Q: What does HSE give for CdSO4 (C2/c)?
A: The onset of the high-absorption region (α ≥ 10/μm) is 6.807 eV, the reflectivity R(λ = 589 nm) is 6.352 %, the refractive index at 589 nm is 1.674, the k (589 nm) is 0.000, the refractive index at 193 nm is 1.995 and the k (193 nm) is 0.044.

Task: estimate the rSCAN result for ordered Cd0.8Zn0.2S (I-4m2).
Answer: onset of the high-absorption region (α ≥ 10/μm) 3.161 eV, reflectivity R(λ = 589 nm) 19.37 %, refractive index at 589 nm 2.537, refractive index at 193 nm 2.366 and k (193 nm) 1.735

Task: estimate the r²SCAN result for CdNaF3 (Pm-3m).
Answer: onset of the high-absorption region (α ≥ 10/μm) 5.490 eV, reflectivity R(λ = 589 nm) 3.037 %, refractive index at 589 nm 1.422, k (589 nm) 0.000, refractive index at 193 nm 1.532 and k (193 nm) 0.394

Q: What does r²SCAN give for NiCaF6 (R-3) (+3.6% biaxial strain parallel to (11-20), zero out-of-plane strain)?
A: The onset of the high-absorption region (α ≥ 10/μm) is 2.980 eV, the reflectivity R(λ = 589 nm) is 11.37 %, the refractive index at 589 nm is 2.018, the k (589 nm) is 0.002, the refractive index at 193 nm is 0.213 and the k (193 nm) is 0.025.

Q: What does HSE give for stillwellite-type lead borophosphate (+1.2% biaxial strain parallel to (10-10))?
A: The onset of the high-absorption region (α ≥ 10/μm) is 6.367 eV, the reflectivity R(λ = 589 nm) is 8.316 %, the refractive index at 589 nm is 1.810, the k (589 nm) is 0.000, the refractive index at 193 nm is 2.366 and the k (193 nm) is 0.168.

Task: estimate the N12 result for ordered Ga0.4Al0.6P (Cm) (-0.75% strain applied along the [100] axis).
Answer: onset of the high-absorption region (α ≥ 10/μm) 3.156 eV, reflectivity R(λ = 589 nm) 28.88 %, refractive index at 589 nm 3.323, k (589 nm) 0.000, refractive index at 193 nm 1.313 and k (193 nm) 2.833

Task: estimate the B3LYP result for Sn2SeTe (Cm) (on the lattice of Pb2SeTe).
Answer: onset of the high-absorption region (α ≥ 10/μm) 1.845 eV, reflectivity R(λ = 589 nm) 45.44 %, refractive index at 589 nm 4.954, k (589 nm) 0.932, refractive index at 193 nm 0.990 and k (193 nm) 2.378

As measured, unstrained Ta2O5 (phase not stated) has a refractive index of 2.27 (at 488 nm).
Task: estimate the HSE result for Ta2O5 (C2/m) (+4.5% shear strain between [001] and [010]).
Answer: onset of the high-absorption region (α ≥ 10/μm) 5.205 eV, reflectivity R(λ = 589 nm) 8.624 %, refractive index at 589 nm 1.831, k (589 nm) 0.000, refractive index at 193 nm 2.081 and k (193 nm) 0.583